Simulation summary

r²SCAN gives Cu₂SCl (space group Pmn2₁, orthorhombic) a density ρ of 4.32 g/cc, a cohesive energy (E_coh) of 3.47 eV atom⁻¹ and an electronic DOS g(E_F) of 0.658 per eV per atom.

GGA-PBEsol gives Sc2RhIr (space group P4/mmm) a density ρ of 9.87 g/cc, a ΔE vs. competing phases of 7 meV atom⁻¹ and an electronic DOS g(E_F) of 0.29 per eV per atom.

r²SCAN gives Pt₂MgLi₃H₁₂ (space group P4̄m2, tetragonal) a density ρ of 5.09 g/cc, a ΔE vs. competing phases of 50 meV atom⁻¹, a cohesive energy (E_coh) of 2.89 eV atom⁻¹ and an electronic DOS g(E_F) of 0.08 per eV per atom.

r2SCAN+rVV10 gives Ba3Sb2As2 (space group Fdd2) a density ρ of 5.23 g/cc, a ΔE vs. competing phases of 25 meV atom⁻¹ and a cohesive energy (E_coh) of 3.75 eV atom⁻¹.

r²SCAN predicts that MoGeAs (space group Cm, monoclinic) has a density ρ of 7.99 g/cc, a ΔE vs. competing phases of 40 meV atom⁻¹, a cohesive energy (E_coh) of 4.30 eV atom⁻¹ and an electronic DOS g(E_F) of 0.09 per eV per atom.

r²SCAN predicts that GePS (space group Pnma) has a density ρ of 3.27 g/cc, a ΔE vs. competing phases of 81 meV atom⁻¹ and a cohesive energy (E_coh) of 3.55 eV atom⁻¹.

r²SCAN gives MgHf2H6 (space group R-3m) a density ρ of 8.34 g/cc, a cohesive energy (E_coh) of 3.66 eV atom⁻¹ and an electronic DOS g(E_F) of 0.107 per eV per atom.

r²SCAN predicts that VBiCa₂O₆ (space group Cmc2₁, orthorhombic) has a density ρ of 4.93 g/cc, a ΔE vs. competing phases of -41 meV atom⁻¹ and a cohesive energy (E_coh) of 5.50 eV atom⁻¹.